compound; symmetry; system; theory; remark; result
germanium; #227; Ge recoil, PKA bonded to 4 Ge, 144-atom supercell, T = 0 K, recoil about 3° off [-1-1-1] and 69° from the direction to a bonded neighbor, impact parameter 2.1 Å with the Ge atom 4.2 Å ahead, single trajectory at a PKA energy of 9.95 eV; r2SCAN molecular dynamics; -; "distance of the primary knock-on atom (PKA) from its initial position at 59.17 fs 2.49 Å; distance of the primary knock-on atom (PKA) from its initial position at 91.11 fs 3.24 Å; distance of the primary knock-on atom (PKA) from its initial position at 134.47 fs 3.77 Å; distance of the primary knock-on atom (PKA) from its initial position at 201.97 fs 4.38 Å; distance of the primary knock-on atom (PKA) from its initial position at 299.47 fs 5.30 Å; distance of the primary knock-on atom (PKA) from its initial position at 449.47 fs 4.99 Å"
diamond cubic silicon; #227; complex of O in an interstitial position and a substitutional Te dopant (O_i–Te_Si), charge +2, atom: Si with 1 O at 1.60 Å, 2 Si at 2.31 Å and 1 Te at 2.62 Å, 1.6 Å from the defect; PBEsol ΔSCF on r2SCAN geometries; "such values missed their lab check; one k-point can split like atoms by about 0.3 eV; the frozen core may make Si's shifts 10 to 20% too large; less sure, as charge may have moved towards the hole"; Si 2p core-level shift relative to the perfect crystal 1.72 eV
AlCl2I adspecies on the Al termination of Al3Ta(110); -; -; detailed balance with unit sticking on r2SCAN+rVV10//rev-vdW-DF2; the same calculation in rev-vdW-DF2 missed its lab check on binding energies; "log₁₀ of the desorption rate coefficient in s⁻¹ at 200 °C -9.0; log₁₀ of the desorption rate coefficient in s⁻¹ at 300 °C -4.5; log₁₀ of the desorption rate coefficient in s⁻¹ at 400 °C -1.3"
gas-phase dissociation EtSH⁺ → CH3CHSH⁺ + H; -; parent molecule: ethanethiol; ωB97M-V//ωB97X-D3(BJ); not checked against measurements; ΔE_diss(0 K) 1.63 eV
the gas-phase reaction SiHCl3 → SiCl3 + H; -; -; a collision-limit estimate on r2SCAN-D4//PBE0-D3(BJ) with Lindemann falloff; not checked against measurements; log₁₀ kub (s⁻¹), upper bound at T = 300 °C and p(N2) = 100 Pa -17.6
HfCp(NMe2)3 adsorbed on TiN(111), with a full layer of O in the places of the next N; -; coverage 0.68 per nm², intact; vdW-DF2; "not checked against measurements; an idealized termination; a bond of the surface opens"; E_slab+ads − E_slab − E_ads,free -2.23 eV
ZnO (P63mc) with Y on 6.25% of the Zn sites (2.6×10²¹ cm⁻³); -; periodic array of neutral dopants, at the undoped r2SCAN lattice, no spin-orbit coupling; TASK on r2SCAN geometries; not checked against measurements; "EF relative to the CB edge (undoped host, rigid bands, equal number of added electrons) 1.711 eV; DOS at the Fermi level in the rigid-band approximation (undoped host, same electron density) 3.2e+21 per eV per cm³"
C interstitial inside the layer of free-standing monolayer 1T-SnS2; -; -; HSE06; "the same atoms are lower as another defect; such sites, shapes and spins missed their lab check"; "M_tot (spin only, q = +2) 0.0 μB; C–S bond length to the nearest neighbor (q = +2) 1.84 Å; net Bader charge of C in the +2 charge state -0.54 e; M_tot (spin only, q = +1) 1 μB; C–S bond length to the nearest neighbor (q = +1) 1.83 Å; net Bader charge of C in the +1 charge state -0.54 e"
gas-phase reaction Cu(hfac)2 + H2 → CuH(hfac) + Hhfac; -; hfac: hexafluoroacetylacetonato; transition-state theory on ωB97M-V//PBE0-D3(BJ); "not checked against measurements; the saddle lies below the separated products; oxidative addition wasn't searched"; "log10 of the reaction frequency per molecule (s⁻¹) in 100 Pa of co-reactant at 200 °C -9.7; log10 of the reaction frequency per molecule (s⁻¹) in 100 Pa of co-reactant at 300 °C -7.1; log10 of the reaction frequency per molecule (s⁻¹) in 100 Pa of co-reactant at 400 °C -5.4"
Ga2O3 in the amorphous state; -; "O atom (neighbours Ga at 1.87 Å (which has 4 O), Ga at 1.91 Å (4 O), Ga at 1.94 Å (4 O); 2.06 Å from the defect) at an O vacancy (charge +2; the missing O was bonded to 3 Ga; nearest metals Ga at 1.9 Å, Ga at 2.0 Å, Ga at 2.1 Å, Ga at 2.7 Å and Ga at 2.9 Å)"; r²SCAN; "not checked against measurements; a learned potential made the glass; without the cell's charged background, about 0.2 eV higher per unit of positive charge; with the core hole its sign may differ"; "initial-state O 1s core-level binding energy shift relative to the O average in the defect-free film 0.93 eV; initial-state O 1s core-level binding energy shift relative to the same atom in the defect-free structure 0.67 eV"
isolated neutral Br–Nb diatomic system; -; head-on impact, CM-frame energies, lowest electronic state obtained; scalar-relativistic Hartree-Fock; not checked against measurements; "apsis of the collision at 1000 eV 0.631 Å; apsis of the collision at 3000 eV 0.4534 Å"
step in which adsorbed WO(OH) and adsorbed H react to give adsorbed WO and adsorbed H2O on W(110); -; -; optB88-vdW//rev-vdW-DF2; "the same calculation in rev-vdW-DF2 missed its lab check; the saddle is only one stage's, and another may be higher; DFT didn't follow the whole path"; barrier height from the separately adsorbed reactants 2.45 eV
ruthenium aluminide; #221; Pd incorporated on the Ru sublattice (PdRu); PBEsol + defect scattering theory; not checked against measurements; residual resistivity increase per at.% of defects, dilute limit 1.92 μΩ cm per at.%
isolated neutral Ca–Ge diatomic system; -; lowest-energy state found, with respect to the isolated atoms; scalar-relativistic PBE0; not checked against measurements; "two-body interaction energy at 1.1 Å separation 69.82 eV; two-body interaction energy at 1.2 Å separation 45.98 eV; two-body interaction energy at 1.3 Å separation 30.44 eV; two-body interaction energy at 1.4 Å separation 20.33 eV; two-body interaction energy at 1.5 Å separation 13.70 eV; two-body interaction energy at 1.6 Å separation 9.286 eV"
dissociation of Al(N(CH3)2)F* into AlF* and N(CH3)2* on Al-terminated γ-TiAl(110); -; -; RPBE//rev-vdW-DF2; this method puts whole depositions too far uphill; ΔE_rxn (species adsorbed separately) 0.45 eV
Ir adatom on freestanding pristine h-BN monolayer, biaxially stretched by 2%; -; -; HSE06+rVV10 on r2SCAN+rVV10 geometries; "not checked against measurements; assumes that the spin changes freely"; energy barrier for passing through the monolayer from the landing site 4.57 eV
4H-silicon carbide; -; Pd incorporated on the Si sublattice (PdSi), hexagonal Si position in the 4H lattice, charge q = -1, 3 unpaired e⁻, free-carrier scattering omitted, defects at 1E20/cm3; HSE06 (partly with r2SCAN force constants) + T-matrix and Boltzmann transport; "the same calculation in r2SCAN missed its lab check on dopants that give free carriers; the defect's scattering is probably a little low; leaves out scattering by the defect's spin or reorientation; from a small supercell, whose images affect the defect strongly"; "average rate of phonon scattering by defects at 2 THz 1.2 ns⁻¹; average rate of phonon scattering by defects at 3 THz 19 ns⁻¹; average rate of phonon scattering by defects at 4 THz 690 ns⁻¹; average rate of phonon scattering by defects at 6 THz 62 ns⁻¹; average rate of phonon scattering by defects at 8 THz 72 ns⁻¹; average rate of phonon scattering by defects at 12 THz 98 ns⁻¹"
gas-phase reaction [InEtCl2]2 → 2 InEtCl2; -; -; ωB97M(2)//PBE0-D3(BJ); -; heat of dissociation at 298 K 139.5 kJ/mol
isolated neutral C–Si diatomic system; -; lowest-energy state found, with respect to the isolated atoms; scalar-relativistic LDA; not checked against measurements; "two-body interaction energy at 0.3 Å separation 913.0 eV; two-body interaction energy at 0.35 Å separation 635.3 eV; two-body interaction energy at 0.4 Å separation 450.1 eV; two-body interaction energy at 0.45 Å separation 324.8 eV; two-body interaction energy at 0.5 Å separation 238.8 eV; two-body interaction energy at 0.6 Å separation 136.6 eV"
gas-phase reaction GaMe(NH2)2 → GaMe(NH2) + NH2; -; -; ωB97M-V//PBE0-D3(BJ); "not checked against measurements; a structure keeps a stray imaginary mode"; "bond dissociation enthalpy, ΔH_298 379.6 kJ/mol; ΔrG (298 K, 1 bar) 335 kJ/mol; ΔrG (500 K, 1 bar) 304 kJ/mol; ΔrG (700 K, 1 bar) 273 kJ/mol"
EtCpH/Ni(111); -; EtCpH: 1-ethylcyclopentadiene; rev-vdW-DF2; this method missed its lab check; "chemisorption or physisorption energy (negative if bound) -1.79 eV; formation energy referenced to gas-phase CH4 and H2 5.32 eV"
amorphous indium gallium oxide with an atomic In:Ga ratio of 2:1; -; "In atom (bonded to 5 O; 2.87 Å from the defect) at an O vacancy holding one H (charge -1; as H on metal; the missing O was bonded to 2 In and 1 Ga; nearest metals In at 1.4 Å, In at 1.9 Å, Ga at 2.2 Å, In at 3.4 Å and In at 3.4 Å)"; LAK on r2SCAN geometries; "such values missed their lab check, which had only other elements; a learned potential made the glass; metals trap two of the electrons, and in HSE06 such forms are almost never as stable as charge +1"; ¹¹⁵In NMR quadrupolar coupling parameter C_Q 285 MHz
α-quartz SiO2; P3221; Nb on Si's site, charge -1, spin 1, about C2 symmetry, nucleus: O with 1 Si at 1.58 Å and 1 Nb at 1.97 Å, 1.97 Å from the atom with the most spin, mean of 2 alike; HSE06; -; "¹⁷O A_iso 3.50 MHz; oxygen-17 anisotropic hyperfine constant b, defined by A∥ = a + 2b -1.89 MHz; CQ(¹⁷O) -2.70 MHz; EFG asymmetry parameter η 0.45; net unpaired spin inside the atomic Voronoi polyhedron 0.081 electrons; PAW-sphere s spin population of the atom -0.001 electrons"
gas-phase reaction Hf(N(CH3)2)3Cp → Hf(N(CH3)2)3 + Cp; -; -; ωB97M(2)//PBE0-D3(BJ); not checked against measurements; ΔrH(298 K) 439.1 kJ/mol
amorphous InGaZnO4 generated with a cooling rate of 270 K/ps; -; Zn atom (bonded to 4 O at 1.96 to 2.02 Å), quenched structure 1, no defects; r²SCAN; "such values missed their lab check; a learned potential made the glass"; "nuclear quadrupole coupling constant C_Q of ⁶⁷Zn 19.3 MHz; EFG asymmetry parameter η 0.32"
one Mo atom filling a single Co vacancy 0.7 Å beneath the Si-terminated (111) facet of CoSi2; -; -; RPBE on rescaled rev-vdW-DF2 geometries; "the same calculation in rev-vdW-DF2 missed its lab check on pure metals; the thin clean slab is slightly more stable with its upper planes slid; reference state: a whole plane shifted sideways, so it may depend on the slab's size"; solute segregation energy (zero at the corresponding site 3.8 Å deep, negative where this site is more stable) -0.62 eV
single Cl atom adsorbed on Ta(110); -; -; r2SCAN+rVV10; this method missed its lab check on barriers; activation energy for adatom hopping along the easiest direction 0.390 eV
amorphous Al2O3 with 7.2 OH/nm²; -; reaction O-H* + SiPh(OMe)3 → O-SiPh(OMe)2* + MeOH (SiPh(OMe)3 = trimethoxy(phenyl)silane), surface cell area 2.22 nm², p = 10 Pa; transition-state theory on r2SCAN+rVV10; "this method missed its lab check on sticking probabilities; a higher saddle may lie on the way; a lower path may exist; an unconfirmed saddle; one patch of a glass that a learned potential made; the saddle may be that of another motion; the slab has a lower form; with estimated vibrations"; "log10(net TOF / s⁻¹) at 150 °C, without competing reactions 4.3; log10(net TOF / s⁻¹) at 250 °C, without competing reactions 4.2; log10(net TOF / s⁻¹) at 350 °C, without competing reactions 4.2; log10(net TOF / s⁻¹) at 450 °C, without competing reactions 4.0"
amorphous In-Ga-Zn oxide (In:Ga:Zn = 1:1:4); -; "O atom (bonded to 1 Ga and 3 Zn; 3.83 Å from the defect) at interstitial H (charge +1; as a hydroxyl; nearest metals Ga at 2.5 Å, Zn at 2.5 Å, Zn at 2.5 Å, Zn at 2.6 Å and Zn at 2.9 Å)"; r²SCAN; "such values missed their lab check; a learned potential made the glass"; "¹⁷O NMR quadrupolar coupling parameter C_Q 2.36 MHz; EFG asymmetry parameter η 0.13"
gaseous WCl(OH); -; name: chloro(hydroxo)tungsten; ωB97M-V//ωB97X-D3(BJ); a ground state's spin is unsure; "W 6s contribution to the hole orbital after ionisation without geometry relaxation 59 %; W 5d contribution to the hole orbital after ionisation without geometry relaxation 39 %; root-mean-square radius of the orbital emptied on vertical ionisation 1.7 Å"
wurtzite AlN with Sc on 27.1% of the cation sites; -; (0001) film at +1% biaxial strain, one quasi-random Al35Sc13N48 cell; PBEsol; not checked against measurements; "κ⊥ (static, perpendicular to c, fixed strain) 9.82; static dielectric constant parallel to c at constant strain, ε∥^S 13.73"
C at the coincidence interface of Ru(0001) with N-terminated WC-type TaN(0001); -; one solute atom per 1.01 nm², matched at 16:13 surface cells, rotated by 13.9°, TaN strained by 2.2% and 2.2%; r²SCAN; "not checked against measurements; an idealized interface, with no sites tried inside the TaN; the fracture surfaces are metastable"; interstitial-solute segregation energy to the Ru fracture surface from bulk ruthenium (negative for favorable segregation) -1.71 eV